diffusion of the pair of substitutional Si and a vacancy on Ni sites along the Σ3 (112)[1-10] symmetric tilt grain boundary in CsCl-type NiAl | r2SCAN meta-GGA (remark: not checked against measurements; the defect's lowest form includes an antisite, and might come apart) | segregation energy referenced to the identical defect in bulk NiAl (negative values favor segregation) -0.67 eV